Computed values

crystal  symmetry  case  method  result
Pb2HfSnO6  I4mm, #107  -  SevenNet-l3i5 (machine-learned potential)  lowest zone-center optical phonon frequency (negative if imaginary) -84.65 cm^-1
LuYGa2O6  Imm2, #44  on the lattice of LuYAl2O6  DFT-PBEsol  lowest zone-center optical phonon frequency (negative if imaginary) -72.98 cm^-1; mean electronic dielectric constant ε∞ 4.550; directionally averaged long-wavelength refractive index 2.133
zincblende InAs  F-43m, #216  +1.5% biaxial strain in the (110) plane  GFN1-xTB (tight binding)  lowest zone-center optical phonon frequency (negative if imaginary) 220.5 cm^-1
WMoS2Se2  P-6m2, #187  -0.75% uniaxial strain along [1-100]  PBE+D3(BJ)  lowest zone-center optical phonon frequency (negative if imaginary) 29.53 cm^-1